Simulation summary

- Sr-doped polar orthorhombic ZrO2 (Pca2₁) with Sr on 3.12% of cation sites and charge-compensating vacancies on 1.56% of O sites, (001) epitaxial film, +1% biaxial strain, alloy modeled by one Zr31SrO63 SQS: r²SCAN+rVV10 volume per cation site 34.63 Å³, mean polar displacement of the anions from their fluorite sites 0.271 Å, mean in-plane stress (positive if tensile) 4.1 GPa
- Al0.75Sc0.25N in the NaCl (B1) structure containing 8.33% lanthanum on the metal sites, unstressed, disorder represented by a single Al32Sc12La4N48 quasirandom cell: r²SCAN+rVV10 volume per cation site 20.54 Å³
- polar orthorhombic (Pca21) HfO2 with Al on 12.5% of the cation sites, Ce on 6.25% of the cation sites and compensating vacancies on 3.12% of the O sites, stress-free, one quasi-random Hf26Al4Ce2O62 cell, uniform polarization reversal with oxygen crossing the cation planes, through Pbcm: r²SCAN+rVV10 volume per cation site (at the transition state) 31.88 Å³, computed band gap (at the transition state) 1.56 eV
- wurtzite-type AlN with La substituting 8.33% of the cations in c-axis-oriented columns, no external stress, supercell composition Al44La4N48: r²SCAN+rVV10 volume per cation site 22.17 Å³, c/a ratio 1.610, mean internal parameter u 0.3802
- Gd-doped polar orthorhombic ZrO2 (Pca2₁) with Gd on 6.25% of cation sites and charge-compensating vacancies on 1.56% of O sites, (001) epitaxial film, +2% biaxial strain, alloy modeled by one Zr30Gd2O63 SQS: r²SCAN+rVV10 volume per cation site 35.36 Å³, mean polar displacement of the anions from their fluorite sites 0.244 Å, mean in-plane stress (positive if tensile) 7.7 GPa
- polar orthorhombic (Pca21) HfO2 with Ca on 3.12% of the cation sites and compensating vacancies on 1.56% of the O sites, clamped to the polar phase's (111) plane at +2% biaxial strain, in its own lowest orientation, one quasi-random Hf31CaO63 cell: r²SCAN+rVV10 volume per cation site 34.04 Å³, mean in-plane stress (positive if tensile) 6.7 GPa
- Lu-doped layered hexagonal Ga0.75Sc0.25N (4.17% of cation sites, layers held flat), unstressed, disorder represented by a single Ga34Sc12Lu2N48 quasirandom cell: r²SCAN+rVV10 volume per cation site 23.44 Å³, c/a ratio 1.330
- calcium- and tin-codoped wurtzite AlN, with 12.5% and 12.5% of cation sites occupied, respectively, unstressed, disorder represented by a single Al36Ca6Sn6N48 quasirandom cell: r²SCAN+rVV10 volume per cation site 23.35 Å³, c/a ratio 1.590, mean internal parameter u 0.3840
- Ga-doped layered hexagonal Al0.83Sc0.17N (33.3% of cation sites, layers held flat), unstressed, disorder represented by a single Al24Ga16Sc8N48 quasirandom cell: r²SCAN+rVV10 volume per cation site 21.43 Å³, c/a ratio 1.295
- wurtzite-type ZnO with cadmium substituted on 8.33% of the cation sites, stress-free, one Zn44Cd4O48 SQS, most favourable unconstrained ferroelectric reversal path identified in a cell of 48 f.u.: r²SCAN+rVV10 volume per cation site (at the transition state) 24.54 Å³, c/a ratio (at the transition state) 1.600, computed band gap (at the transition state) 1.04 eV
- Sc-doped polar orthorhombic ZrO2 (Pca2₁) with Sc on 6.25% of cation sites and charge-compensating vacancies on 1.56% of O sites, (111) film, +2% biaxial strain, Zr30Sc2O63 SQS cell, homogeneous polarization switching via the tetragonal phase: r²SCAN+rVV10 volume per cation site (at the transition state) 34.45 Å³, computed band gap (at the transition state) 4.18 eV
- antipolar orthorhombic Hf0.5Zr0.5O2 (space group Pbca) with an anion-site N fraction of 3.12% and a compensating O-site vacancy fraction of 1.56%, unstressed, disorder represented by a single Hf16Zr16O61N2 quasirandom cell: r²SCAN+rVV10 volume per cation site 33.42 Å³
- Sn-substituted Pca2₁ ZrO2, 18.8% of cation sites, stress-free, one Zr26Sn6O64 SQS, most favourable unconstrained ferroelectric reversal path identified in a cell of 32 f.u.: r²SCAN+rVV10 volume per cation site (at the transition state) 34.24 Å³, computed band gap (at the transition state) 4.33 eV
- zinc blende ZnO with Cd on 4.17% of the cation sites, stress-free, one quasi-random Zn46Cd2O48 cell: r²SCAN+rVV10 volume per cation site 23.69 Å³
- antipolar orthorhombic (Pbca) ZrO2 with Mn on 3.12% of the cation sites and compensating vacancies on 1.56% of the O sites, stress-free, one quasi-random Zr31MnO63 cell: r²SCAN+rVV10 volume per cation site 33.69 Å³, net spin moment of the cell (from a start with parallel spins) 5 μB
- tetragonal (P42/nmc) Hf0.5Zr0.5O2:Y with Y at a cation-site fraction of 12.5% and compensating V_O at an O-site fraction of 3.12%, polar-phase (111) in-plane lattice, ε_∥ = -2%, this phase in its lowest-energy epitaxial orientation, single quasirandom Hf14Zr14Y4O62 supercell: r²SCAN+rVV10 volume per cation site 33.30 Å³, mean in-plane stress (positive if tensile) -3.3 GPa